Computed values

Compound  Space group  Case  Method  Result
monoclinic VFeP2S6  C2, no. 5  P = 4 GPa  r²SCAN  largest spin moment on one atom 3.205 μB
monoclinic EuCu6Al6  C2/m, no. 12  -  PBE+U  largest spin moment on one atom 6.680 μB
monoclinic Na3VS2O9  P21/m, no. 11  -  r²SCAN  largest spin moment on one atom 1.870 μB
rhombohedral BiFe2AlO6  R3, no. 146  sheared by +2.4% between the [1-100] and [0001] axes  PBE  largest spin moment on one atom 3.709 μB; energy relative to the unstrained cell 1.063 meV/atom; shear stress 1.250 GPa